Task: estimate the SevenNet-l3i5 (machine-learned potential) result for hexagonal Mn-Co compound MnCo (P-6m2, no. 187).
Answer: volume 10.3 Å3/atom

Q: What does MACE-MPA-0 (machine-learned potential) give for rhombohedral cadmium mercury zinc selenide (CdHg3Zn4Se8) (R3m, no. 160)?
A: The volume is 27.1 Å3/atom.

Task: estimate the GGA-PBEsol result for the (11-20) surface of wurtzite CdTe (P63mc) (13.8 Å film).
Answer: mean nearest-neighbor separation 2.780 Å, slab thickness d between the centres of the outermost atoms 11.89 Å and shortest interatomic distance 2.747 Å

Q: What does GGA-PBE give for an aluminum substitutional on silicon (AlSi) (site 1 of 4) in monoclinic HfSiC2 (Cm, no. 8) (1/12 substitution) (remark: doubtful: it includes the strain energy of another functional's geometry)?
A: The energy of substitution is 0.52 eV.

Q: What does GGA-PBEsol give for rock salt magnesium sulfide?
A: The calculated bandgap is 2.68 eV.

Q: What does GGA-PBE give for the (10-11) surface of rhombohedral In (indium) (R-3m, no. 166) (film 8.6 angstroms in thickness)?
A: The E_surf is 0.28 J/m².
Experiment gives In (I4/mmm) a mean surface energy of 0.63 J/m² (generally measured just below melting point).

Q: What does HSEsol give for Ga substituting for Ge (site 1 of 2) in SnGeSiN4 (Pm) (1 in 4)?
A: The calculated widest DOS gap near the Fermi level EF is 1.714 eV, the calculated ε(lowest unoccupied) − ε(highest occupied) is 0.000 eV, the cell spin magnetic moment is 1 μ_B and the largest on-site spin moment is 0.311 μ_B.

Task: estimate the GGA-PBEsol result for rhombohedral palladium platinum aluminum germanide (Pd3PtAl3Ge) (R3, no. 146).
Answer: D_calc 9.586 g/cm^3, mean nearest-neighbor separation 2.569 Å, length of lattice vector a 6.912 Å, length of lattice vector c 8.389 Å, mean interatomic distance between palladium and its 7 nearest neighbouring atoms 2.611 Å and mean interatomic distance between platinum and its 7 nearest neighbouring atoms 2.605 Å

Q: What does PBE+D3(BJ) give for neutral lithium in an interstitial position (Li_i) in hexagonal tungsten molybdenum sulfide (WMo3S8) (P-6m2, no. 187) (48-atom supercell)?
A: The calculated widest DOS gap near the Fermi level EF is 0.591 eV and the calculated ε(lowest unoccupied) − ε(highest occupied) is 0.000 eV.

Q: What does PBE0@PBE give for the 3C-silicon carbide (110) surface (F-43m, no. 216) (hydrogen-terminated film, 6.2 Å thick)?
A: The CBM depth below vacuum is 2.06 eV.

Task: estimate the GGA-PBE result for a gallium substitutional on zinc (GaZn) in cubic zinc cadmium oxide (ZnCd3O4) (P-43m, no. 215) (1/4 substitution).
Answer: length of lattice vector a 5.000 Å, avg. dopant–NN distance (4 neighbors) 1.900 Å and change in average atomic volume 0.036 %

Q: What does GGA-PBE give for the trigonal Ge3Si (11-20) surface (P3m1, no. 156) (hydrogen-terminated film, 7.9 Å thick)?
A: The CBM depth below vacuum is 3.27 eV.